DFT results

According to r²SCAN, Mg3NpN4 in No. 139 has an elastic constant (C11) of 267 GPa, an elastic constant (C12) of 115 GPa, an elastic constant (C13) of 107 GPa, an elastic constant (C33) of 272 GPa, an elastic constant (C44) of 140 GPa and an elastic constant (C66) of 123 GPa. At the r2SCAN shifted to the HSE06 gap level, CuPaBO5 in No. 15 shows a refractive index at 589 nm (at 8° from a) of 2.02, a refractive index at 589 nm (nearly perpendicular to the ab plane) of 2.13 and a refractive index at 589 nm (along b) of 2.16.